PBEsol predicts that wurtzite AlN with Y on 16.7% of the cation sites ((0001) film at +1% biaxial strain, one quasi-random Al40Y8N48 cell) (remark: the same calculation in HSE06 missed its lab check) has a calculated energy band gap (counting any defect levels) of 3.20 eV.
HSE06 on r²SCAN+rVV10 geometries predicts that wurtzite AlN with Sc on 33.3% of the cation sites ((0001) film at +3% biaxial strain, one quasi-random Al32Sc16N48 cell) (remark: this method missed its lab check) has a calculated energy band gap (counting any defect levels) of 3.73 eV.
LDA gives Si-substituted Pca2₁ Hf₀.₅Zr₀.₅O₂, 6.25% of cation sites (in-plane lattice fixed to the polar phase's (001) plane at +1% biaxial strain, most stable orientation of this phase, one Hf₁₅Zr₁₅Si₂O₆₄ special quasirandom structure) (remark: not checked against measurements) a calculated energy band gap (counting any defect levels) of 3.95 eV.
HSE06 on r²SCAN+rVV10 geometries predicts that (Zn, Hf)-codoped AlN in the rocksalt structure (12.5% and 12.5% of cation sites, respectively) (fully relaxed, single Al₃₆Zn₆Hf₆N₄₈ SQS) (remark: this method missed its lab check) has a calculated energy band gap (counting any defect levels) of 2.93 eV.
r²SCAN+rVV10 predicts that Ba:ZrO₂ in the antipolar Pbca phase, 3.12 cation% Ba, with compensating V_O on 1.56% of O sites (in-plane lattice fixed to the polar phase's (111) plane at 0% biaxial strain, most stable orientation of this phase, one Zr₃₁BaO₆₃ special quasirandom structure) (remark: not checked against measurements) has a calculated energy band gap (counting any defect levels) of 4.24 eV.
HSE06 on r²SCAN+rVV10 geometries gives erbium-doped wurtzite AlN (25% of cation sites) (unstressed, one Al₃₆Er₁₂N₄₈ SQS, +P to −P along the lowest unconstrained path located, 48 f.u. switched) (remark: 4f levels left out) a calculated energy band gap (at the transition state) of 3.81 eV.
HSE06 on r²SCAN+rVV10 geometries gives silicon-doped tetragonal ZrO₂ (P42/nmc) at 12.5% cation substitution, dopants stacked in consecutive adjacent cation planes normal to the polar structure's b axis (no external stress, supercell composition Zr₂₈Si₄O₆₄) (remark: not checked against measurements) a calculated energy band gap (counting any defect levels) of 5.54 eV.
HSE06 on r²SCAN+rVV10 geometries gives monoclinic (P21/c) ZrO2 with Ce on 9.38% of the cation sites (stress-free, one quasi-random Zr29Ce3O64 cell) (remark: not checked against measurements) a calculated energy band gap (counting any defect levels) of 4.07 eV.